First-principles data

| crystal | case | theory | remark | log10 of the prefactor in s⁻¹ (including the zero-point term, 900 °C) |
|---|---|---|---|---|
| amorphous-phase GeSe | reaction Ge-Se + H2 → Ge-H + H-Se of one molecule with one Ge-Se bond, single representative bond, d(Ge–Se) = 2.4 Å, ∠Ge–Se–Ge = 96°, attacked Ge bonded to 2 Se + 2 Ge, leaving Se to 2 Ge | transition-state theory on r2SCAN+rVV10 | not checked against measurements; a learned potential made the glass; no tunnelling or back reaction | 11.9 |
| amorphous-phase Si4O5N2 | reaction Si-O + HCl → Si-Cl + H-O of one molecule with one Si-O bond, one representative site, d(Si–O) = 1.61 Å, ∠Si–O–Si = 167°, attacked Si bound to 2 O + 2 N, leaving O to 2 Si | transition-state theory on r2SCAN+rVV10 | not checked against measurements; a learned potential made the glass; the highest of 2 saddles; a higher saddle may lie on the way; no tunnelling or back reaction | 12.5 |
| amorphous GeS2 | reaction Ge-S + H2S → Ge-SH + H-S of one molecule with one Ge-S bond, at one 2.21 Å bond picked as typical, with the attacked Ge bonded to 4 S, and the leaving S to 2 Ge at an angle of 98° to the bond | transition-state theory on r2SCAN+rVV10 | not checked against measurements; a learned potential made the glass; no tunnelling or back reaction | 13.0 |